DFT results

- amorphous Si<sub>3</sub>N<sub>4</sub> film surface with NH<sub>2</sub> and NH site densities of 4.3 and 4.3 nm⁻², respectively, reaction N-H* + Ru(acac)3 → N-Ru(acac)2* + Hacac (Ru(acac)3 = tris(acetylacetonato)ruthenium) at a full inhibitor layer of acetic acid (bound by AcOH + NH2* → C2H3O2* + NH3; 4.3 per nm²), 1.16 nm² cell, gas at 10 Pa: transition-state theory on HSE06-D3(BJ)//r2SCAN+rVV10 (remark: not checked against measurements; crowded by its periodic images; from a constrained structure, not a true saddle; its edge-sharing tetrahedra may be unusually reactive; one patch of a glass that a learned potential made; the slab has a lower form; with estimated vibrations) Arrhenius parameter E<sub>a</sub> for the rate constant from the adsorbed state at 250 °C 4.26 eV, log10(k/s⁻¹) from the adsorbed state at 250 °C -29.4
- methylated amorphous SiO<sub>2</sub> as a model for SiOCH, with 2.8 Si–CH<sub>3</sub> nm⁻² and 1.4 OH nm⁻², reaction O-H* + HfI4 → O-HfI3* + HI, 1.45 nm² cell, gas at 10 Pa: transition-state theory on HSE06-D3(BJ)//r2SCAN+rVV10 (remark: r2SCAN+rVV10 missed its lab check on sticking probabilities; one patch of a glass that a learned potential made; the slab may have a lower form) Arrhenius parameter E<sub>a</sub> for the rate constant from the adsorbed state at 250 °C 0.47 eV, log10(k/s⁻¹) from the adsorbed state at 250 °C 8.0, log10 of the backward rate constant (s⁻¹) at 250 °C 7.4, decadic logarithm of the reaction probability per incident molecule at 250 °C 0.0
- clean W(110) surface, reaction AlMe3 → AlMe2* + Me* (AlMe3 = trimethylaluminium) at a full inhibitor layer of aniline (bound by aniline → C6H6N* + ½ H2; 2.0 per nm²), less one molecule per cell,, 1.48 nm² cell, gas at 10 Pa: transition-state theory on rev-vdW-DF2//r2SCAN+rVV10 (remark: not checked against measurements; with estimated vibrations) Arrhenius parameter E<sub>a</sub> for the rate constant from the adsorbed state at 250 °C 0.20 eV, log10(k/s⁻¹) from the adsorbed state at 250 °C 11.2, log10 of the backward rate constant (s⁻¹) at 250 °C 6.4, decadic logarithm of the reaction probability per incident molecule at 250 °C 0.0
- OH-terminated amorphous Al<sub>2</sub>O<sub>3</sub> (7.2 OH nm⁻²), reaction OH* + PhPO3H2 → C6H6O3P* + H2O (PhPO3H2 = phenylphosphonic acid), 1.11 nm² cell, gas at 10 Pa: transition-state theory on ωB97M-V//r2SCAN+rVV10 (remark: r2SCAN+rVV10 missed its lab check on sticking probabilities; includes a surface proton's move; one patch of a glass that a learned potential made; the slab has a lower form; with estimated vibrations) Arrhenius parameter E<sub>a</sub> for the rate constant from the adsorbed state at 250 °C 0.47 eV, log10(k/s⁻¹) from the adsorbed state at 250 °C 9.7